Computed values

| Crystal | Symmetry | Method | Modulus of rigidity (G) [GPa] | Young's modulus E [GPa] |
|---|---|---|---|---|
| SiP | P63/mmc | r2SCAN+rVV10 | 31 | 75 |
| MgZr2S4 | Cmmm | r²SCAN | 60 | 150 |
| Mg6Cu16Si7 | Fm-3m | r²SCAN | 66 | 167 |
| Hf-Pt-In compound Hf₄Pt₂In₅ | P2/m | r²SCAN | 54 | 139 |
| Ti12Ga8N3 | R32 | r²SCAN | 93 | 231 |
| indium ruthenium oxide InRu₂O₆ | P3̄m1 | r²SCAN | 72 | 185 |
| Hf₂SiC | P6₃/mmc | r²SCAN | 114 | 280 |
| Sr-Rh-Zn compound SrRh₃Zn₂ | P6/mmm | r²SCAN | 54 | 141 |